With DFT (PBEsol), we obtain for hexagonal CdIn₂O₆Si (P6̄m2) a heat of formation of -1.59 eV per atom.

With DFT (PBEsol), we obtain for orthorhombic Fe-Co-Pt compound Fe₂CoPt (Pmmm) (on the lattice of Fe2CoCu) a total DOS at the Fermi energy of 1.500 states/eV per atom, an average electron speed at the Fermi level of 2.352 10⁵ m/s, a spin polarisation in the vicinity of the Fermi level of 39.64 % and a maximum atom-resolved spin moment of 2.089 μB.